ωB97X-D3(BJ) predicts that the TS for the homogeneous vapor-phase exchange of ligands that converts IrF6 and BCl3 into IrClF5 and BCl2F (quartet path, step 2 of 2) has a magnitude of the imaginary frequency of 147 cm-1, a F-B distance (additional bond between the two reactants) of 1.55 Å, a F-B Mayer bond order (additional bond between the two reactants) of 0.70, a total Hirshfeld charge on the first reactant's atoms of 0.02 e and a net spin population on the first reactant's atoms of 1.97.
ωB97X-D3(BJ) gives the transition state of the gas-phase silylation CoCl2 + SiH4 → Co(SiH3)Cl + HCl (quartet path) a magnitude of the imaginary frequency of 503 cm-1, a Co-H distance (additional bond between the two reactants) of 1.91 Å, a Co-H Mayer bond order (additional bond between the two reactants) of 0.16, a total Hirshfeld charge on the first reactant's atoms of -0.02 e and a net spin population on the first reactant's atoms of 2.86.